Simulation summary

formula  symmetry  system  theory  remark  energy of substitution [eV]
TaTi<sub>3</sub>Si<sub>4</sub>  No. 47  antimony-on-silicon substitution (site 2 of 2), 1 in 16  GGA-PBE  doubtful: it includes the strain energy of another functional's geometry  1.2
MgCd<sub>5</sub>Se<sub>3</sub>Te<sub>3</sub>  No. 156  arsenic-on-tellurium substitution (next to 3 Cd and 1 Mg), 1 in 9  SevenNet-l3i5 (machine-learned potential)  -  1.1
InGaSe<sub>2</sub>  No. 6  cadmium-on-gallium substitution (site 3 of 4), 1 in 8  PET-MAD-S 1.6+D3(BJ) (machine-learned potential)  -  0.4
YSc<sub>3</sub>InN<sub>5</sub>  No. 160  silicon-on-nitrogen substitution (site 4 of 5), 1 in 15  MACE-MPA-0 (machine-learned potential)  -  4.8
Zr3O  R-3c  P substituting for O, 1 in 8  GGA-PBE  -  3.7
willemite-II silicon nitride  -  oxygen-on-nitrogen substitution, 1 in 16  GGA-PBEsol  -  0.8
Al<sub>3</sub>NP<sub>2</sub>  No. 21  silicon-on-nitrogen substitution, 1 in 4  MACE-MPA-0 (machine-learned potential)  -  3.6
In<sub>3</sub>GaN<sub>4</sub>  No. 156  oxygen-on-nitrogen substitution (site 2 of 4), 1 in 16  MACE-MPA-0 (machine-learned potential)  -  -2.7
Au2P3  C2/m  Ag substituting for Au (2-fold site), 1 in 12  GGA-PBE  -  0.3
Ge2Si3  Imm2  Sb substituting for Ge (site 2 of 4), 1 in 12  PET-OMat-S (machine-learned potential)  -  0.8
La5Pb3  P63/mcm  Sr substituting for La (8-fold site), 1 in 20  GGA-PBEsol  doubtful: it includes the strain energy of another functional's geometry  0.0
WMoN<sub>2</sub>  No. 194  sulfur-on-nitrogen substitution, 1 in 16  PET-OMAD-S (machine-learned potential)  -  1.9